Simulation summary

- Ta5Cr in C2/m, no. 12, ε_[001] = +1%, uniaxial: PET-OMat-S (machine-learned potential) (remark: without LO-TO splitting) highest optical phonon frequency at Γ 214 cm^-1
- Rh5Zn in Cmmm, no. 65: HSE06 hybrid DFT (remark: without LO-TO splitting) highest optical phonon frequency at Γ 232 cm^-1
- Hf2GeS4Se2 in Cm, no. 8, at the lattice parameters of Hf2ZrS4Se2: r2SCAN+D3(BJ) (remark: without LO-TO splitting) highest optical phonon frequency at Γ 357 cm^-1
- ordered Sc2In0.5Al0.5 in P-6m2, no. 187, +4.5% shear, axes [0001] and [1-100]: r2SCAN meta-GGA (remark: without LO-TO splitting) highest optical phonon frequency at Γ 287 cm^-1
- K2TlAsBr6 in R3, on the lattice of K2TlAsCl6: r2SCAN meta-GGA (remark: without LO-TO splitting) highest optical phonon frequency at Γ 180 cm^-1
- Mg2CdZnSe4 in R3m, no. 160: HSE06 hybrid DFT (remark: without LO-TO splitting) highest optical phonon frequency at Γ 324 cm^-1
- HfZrCuIn in I4/mmm, no. 139, at 15 GPa: SevenNet-0 (machine-learned potential) (remark: without LO-TO splitting) highest optical phonon frequency at Γ 163 cm^-1
- Al3BP4 in P-4m2, no. 115: r2SCAN meta-GGA (remark: without LO-TO splitting) highest optical phonon frequency at Γ 638 cm^-1
- CaScLi2Ga2 in P-3m1, no. 164, under biaxial strain of +3% in the (0001) plane: HSE06 hybrid DFT (remark: without LO-TO splitting) highest optical phonon frequency at Γ 360 cm^-1
- MgCdSTe in P3m1, no. 156, ε_[0001] = -0.5%, uniaxial: PET-OMat-S+D3(BJ) (machine-learned potential) (remark: without LO-TO splitting) highest optical phonon frequency at Γ 352 cm^-1
- ZrFe4Au in F-43m, -1% biaxial strain in the (001) plane: MACE-MPA-0 (machine-learned potential) (remark: without LO-TO splitting) highest optical phonon frequency at Γ 225 cm^-1
- InGa2N2As in P3m1, at 15 GPa: GGA-PBEsol (remark: without LO-TO splitting) highest optical phonon frequency at Γ 699 cm^-1
- MgZr3O in Pm-3m, no. 221: HSE06 hybrid DFT (remark: without LO-TO splitting) highest optical phonon frequency at Γ 462 cm^-1
- Tl2NaInF6 in I4/m: DFT-LDA (remark: without LO-TO splitting) highest optical phonon frequency at Γ 512 cm^-1
- HfZrIn in P4/nmm, no. 129, -3.6% biaxial (110) strain at constant perpendicular cell length: r2SCAN meta-GGA (remark: without LO-TO splitting) highest optical phonon frequency at Γ 219 cm^-1
- Cu2Ag in Cmcm, no. 63: GGA-PBEsol (remark: without LO-TO splitting) highest optical phonon frequency at Γ 225 cm^-1